First-principles data

Calculations on an O atom (bonded to 2 In and 2 Zn; 3.80 Å from the defect) at an O vacancy (charge 0; the missing O was bonded to 3 In; nearest metals In at 1.7 Å, In at 2.1 Å, In at 2.4 Å, Ga at 2.9 Å and Ga at 3.5 Å) in InGaZnO4 quenched into the amorphous state at 3 K ps⁻¹ with HSE06 on r2SCAN geometries (remark: such values missed their lab check; a learned potential made the glass) yield a ¹⁷O C_Q of -1.60 MHz.
Calculations on an O atom (bonded to 3 Ga; 2.64 Å from the defect) at an O vacancy (charge +2; the missing O was bonded to 1 In and 2 Ga; nearest metals Ga at 1.8 Å, In at 2.3 Å, Ga at 2.7 Å, Ga at 2.8 Å and In at 3.2 Å) in amorphous In-Ga mixed oxide with a molar In-to-Ga ratio of 1:1 with DFT (r2SCAN) (remark: such values missed their lab check; a learned potential made the glass; includes a lasting rearrangement of the glass) yield a ¹⁷O C_Q of 5.60 MHz and an asymmetry parameter of the nuclear quadrupole interaction of 0.58.
Calculations on an O atom (bonded to 3 In and 1 Zn; 2.91 Å from the defect) at interstitial H (charge +1; as a hydroxyl; nearest metals Zn at 2.4 Å, Zn at 2.5 Å, Ga at 2.6 Å, In at 2.7 Å and In at 2.8 Å) in amorphous indium gallium zinc oxide with an atomic ratio of In:Ga:Zn = 4:2:3 with DFT (r2SCAN) (remark: such values missed their lab check; a learned potential made the glass; the sign means little, as η is near 1) yield a ¹⁷O C_Q of -0.87 MHz and an asymmetry parameter of the nuclear quadrupole interaction of 0.91.